Crystal & Symmetry & Case & Functional & Remark & Electron-phonon resistivity at 300 K [μΩ-cm] \\
\hline
Cu₅Rh & P4/mmm & in the AuCu₅ lattice & GGA-PBEsol & - & 10 \\
Pd5AgS & P4/mmm & on the lattice of Pd5AgSe & GGA-PBEsol & - & 20 \\
TaAgCu2 & Fm-3m & - & r2SCAN meta-GGA & - & 26 \\
InS₂Ta & P6̄m2 & +1.2% [0001] uniaxial strain & r2SCAN meta-GGA & - & 43 \\
Hf₂PtZr & P4/mmm & - & r2SCAN meta-GGA & doubtful & 43 \\
HfZrO & P3m1 & +2.4% shear strain between [0001] and [1-100] & GGA-PBEsol & doubtful: the k-mesh, or the interpolation on it, may be too coarse & 25 \\
ordered W₀.₅Mo₀.₅Si & P6̄m2 & - & GGA-PBEsol & - & 16 \\
TaHfW4Mo2 & P-4m2 & - & GGA-PBEsol & - & 5 \\
HfRu₂Si₂ & I4/mmm & in the HfNi₂Si₂ lattice & GGA-PBEsol & - & 15 \\
Zr6PdSb & Pm-3 & on the lattice of Ti6PdSb & r2SCAN meta-GGA & - & 32 \\
Ca₂CuNi & Amm2 & - & r2SCAN meta-GGA & - & 11 \\
Ir₂Y₃Zn & P4/mmm & - & GGA-PBEsol & doubtful: the k-mesh, or the interpolation on it, may be too coarse & 17 \\